Formula, Method, Shortest rhodium-rhodium bond from adsorbate to surface [angstrom], "Shortest C-Rh distance (adsorbate C, surface Rh) [angstrom]", "Shortest H-Rh distance (adsorbate H, surface Rh) [angstrom]", d_C–H of the adsorbed species [angstrom], max. Rh-C bond length (adsorbate) [angstrom], max. C-C bond length (adsorbate) [angstrom]
Rh(CH2CHCH2)2 adsorbed on the Rh (100) facet, rev-vdW-DF2, 2.59, 2.11, 1.95, 1.15, 2.40, 1.47